indium on the hafnium site near the interface of a-HfO2 on a-In2O3, 1.3 Å from interface 1 in a-HfO2, coordinated by 6 O by HSE (remark: one site in one model; shallow levels aren't counted) → lowest-formation-energy charge state with the Fermi level at the valence band edge of amorphous In2O3 1 e, stable defect charge for the Fermi level at the bottom of the conduction band of amorphous In2O3 -1 e